First-principles data

With r2SCAN, we obtain for orthorhombic SnNaH in Ama2 a formation energy of -0.13 eV per atom. With PBEsol, we obtain for rhombohedral TiSiC2 in R3m (+1% uniaxial strain along [0001], other dimensions held) an energy relative to the unstrained cell of 1.219 meV/atom and a uniaxial stress, positive in tension of 3.659 GPa.